Simulation summary

Within r²SCAN on r²SCAN+rVV10 geometries, a C atom (in C2H6N; bonded to 3 H and N; C-N 1.48 Å) of the adsorbed product of the step SiMe3(NMe2) → SiMe3* + NMe2* on bare monoclinic HfO2(-111) (coverage 0.76 per nm²) (remark: the product may have lower forms) is found to have a ground-state QTAIM charge of C of 0.32 e, a C Bader charge (core-hole state, incl. hole charge) of -0.79 e and an adsorbate Bader electron gain in the core-hole state (overstates charge transfer) of 0.19.

Within r²SCAN on r²SCAN+rVV10 geometries, a C atom (bonded to H and 2 N; C-N 1.32 to 1.34 Å) of intact adsorbed 1,2,4-triazole on Ru(0001) fully covered with fcc-site H (adsorbed at a surface density of 0.99 × 10¹⁴ per cm²) is found to have a ground-state QTAIM charge of C of 1.11 e.

A C atom (in C16H41N4Nb; bonded to N and 3 C) of reacted Nb(NtBu)(NEt2)3 (turned into C16H41N4Nb (with H2 from the slab, on O)) on α-cristobalite SiO2(101) with 4.9 single silanols per nm² (coverage 0.61 per nm²) was studied in r²SCAN on r²SCAN+rVV10 geometries (remark: other products may be lower), where its ground-state QTAIM charge of C equals 0.42 e, its C Bader charge (core-hole state, incl. hole charge) equals -0.67 e and its adsorbate Bader electron gain in the core-hole state (overstates charge transfer) equals 0.10.

Within r²SCAN on r²SCAN+rVV10 geometries, a C atom (in C6H15NSi; bonded to 3 H and C; one of 4 alike) of reacted SiH3(NiPr2) (split into C6H15NSi (on Co) and 2 × H (on Co)) on clean Co(0001) (adsorbed at a surface density of 1.19 × 10¹⁴ per cm²) (remark: other products may be lower) is found to have a ground-state QTAIM charge of C of -0.01 e.

Within r²SCAN on r²SCAN+rVV10 geometries, a C atom (bonded to 3 H and C; 2.8 Å above the adsorbate-free surface's top heavy atom; one of 2 alike) of intact adsorbed tBuCOOH on bare TiN(100) (coverage 0.86 per nm²) (remark: at best metastable, as a reacted form is lower; the hole is probably overscreened in this small cell) is found to have a C Bader charge (core-hole state, incl. hole charge) of -1.15 e and an adsorbate Bader electron gain in the core-hole state (overstates charge transfer) of 0.46.

A C atom (in C6H6, which has no bond to the surface; bonded to H and 2 C; one of 6 alike) of reacted Mo(C6H6)2 (split into C6H6Mo (on Mo and O) and C6H6 (with no bond to the surface)) on p(2×1)-O/Mo(110) (0.5 ML, threefold hollow) (adsorbed at a surface density of 0.89 × 10¹⁴ per cm²) was studied in r²SCAN on r²SCAN+rVV10 geometries (remark: other products may be lower), where its ground-state QTAIM charge of C equals -0.12 e and its full span of initial-state C 1s XPS shifts within the set of like atoms (highest − lowest) equals 0.07 eV.

A C atom (in C2H3O2; bonded to 2 O and C) of reacted acetic acid (split into C2H3O2 (on In) and H (on O)) on In₂O₃(111) (bixbyite, clean surface) (adsorbed at a surface density of 0.56 × 10¹⁴ per cm²) was studied in r²SCAN on r²SCAN+rVV10 geometries (remark: other products may be lower), where its ground-state QTAIM charge of C equals 1.64 e.

A C atom (bonded to 3 H and In) of intact adsorbed InMe3 on clean (10-10)-oriented AlN surface (adsorbed at a surface density of 1.08 × 10¹⁴ per cm²) was studied in r²SCAN on r²SCAN+rVV10 geometries (remark: partly dissociated, with a bond stretched by over 18%; at best metastable, as a reacted form is lower), where its ground-state QTAIM charge of C equals -0.38 e, its C Bader charge (core-hole state, incl. hole charge) equals -1.19 e and its adsorbate Bader electron gain in the core-hole state (overstates charge transfer) equals 0.26.

A C atom (bonded to H and 2 O) of intact adsorbed HCOOH on amorphous Al2O3 with 7.2 F per nm² (coverage 0.90 per nm²) was studied in r²SCAN on r²SCAN+rVV10 geometries (remark: one small patch, and a learned potential made the glass; the surface is metastable, as it has a lower form), where its ground-state QTAIM charge of C equals 1.65 e.

Within r²SCAN on r²SCAN+rVV10 geometries, a C atom (in CH; bonded to H, and to 3 Ir of the surface) of reacted CH2 (split into CH (on Ir) and H (on Ir)) on clean Ir(111) (adsorbed at a surface density of 0.98 × 10¹⁴ per cm²) (remark: other products may be lower) is found to have a ground-state QTAIM charge of C of -0.40 e, a C Bader charge (core-hole state, incl. hole charge) of -0.96 e and an adsorbate Bader electron gain in the core-hole state (overstates charge transfer) of 1.24.

A C atom (bonded to H and 2 C; one of 2 alike) of intact adsorbed Pt(MeCp)Me3 on bare Si(100), with buckled dimers (p(2×2)) (coverage 0.85 per nm²) was studied in r²SCAN on r²SCAN+rVV10 geometries (remark: partly dissociated, with a bond stretched by over 18%; at best metastable, as a reacted form is lower), where its ground-state QTAIM charge of C equals 0.01 e and its full span of initial-state C 1s XPS shifts within the set of like atoms (highest − lowest) equals 0.21 eV.

Within r²SCAN on r²SCAN+rVV10 geometries, a C atom (bonded to H and 2 C, and to Ta of the surface) of intact adsorbed hexafluoroacetylacetone (enol) on distorted form of the adsorbate-free c-TaN(100) surface (adsorbed at a surface density of 0.65 × 10¹⁴ per cm²) (remark: the thin slab distorts; the surface is metastable, as it has a lower form) is found to have a ground-state QTAIM charge of C of -0.04 e, a C Bader charge (core-hole state, incl. hole charge) of -1.27 e and an adsorbate Bader electron gain in the core-hole state (overstates charge transfer) of 0.80.

Within r²SCAN on r²SCAN+rVV10 geometries, a C atom (bonded to 3 C and Ru; one of 3 alike) of intact adsorbed (2,4-dimethylpentadienyl)(ethylcyclopentadienyl)ruthenium on clean (110)-oriented RuAl surface (adsorbed at a surface density of 1.00 × 10¹⁴ per cm²) (remark: partly dissociated, with a bond stretched by over 18%) is found to have a ground-state QTAIM charge of C of -0.03 e, a C Bader charge (core-hole state, incl. hole charge) of -1.13 e, an adsorbate Bader electron gain in the core-hole state (overstates charge transfer) of 0.90 and a full span of initial-state C 1s XPS shifts within the set of like atoms (highest − lowest) of 0.34 eV.

A C atom (in C10H24MoN3; bonded to 3 H and N; one of 2 alike) of the adsorbed product of the step N-H* + Mo(NtBu)2(NMe2)2 → N-Mo(NtBu)2(NMe2)* + HNMe2 on β-Si₃N₄(0001) surface with 6.0 NH₂ and 6.0 NH groups per nm² (adsorbed at a surface density of 0.67 × 10¹⁴ per cm²) was studied in r²SCAN on r²SCAN+rVV10 geometries (remark: the product may have lower forms), where its ground-state QTAIM charge of C equals 0.39 e, its C Bader charge (core-hole state, incl. hole charge) equals -0.76 e, its adsorbate Bader electron gain in the core-hole state (overstates charge transfer) equals 0.13 and its full span of initial-state C 1s XPS shifts within the set of like atoms (highest − lowest) equals 0.11 eV.

Within r²SCAN on r²SCAN+rVV10 geometries, a C atom (bonded to 3 H and C; 2.5 Å above the adsorbate-free surface's top heavy atom) of intact adsorbed acetone on pristine C54 TiSi₂(001) (adsorbed at a surface density of 0.64 × 10¹⁴ per cm²) (remark: the thin slab distorts; the surface is metastable, as it has a lower form) is found to have a ground-state QTAIM charge of C of -0.03 e, a C Bader charge (core-hole state, incl. hole charge) of -1.12 e and an adsorbate Bader electron gain in the core-hole state (overstates charge transfer) of 0.43.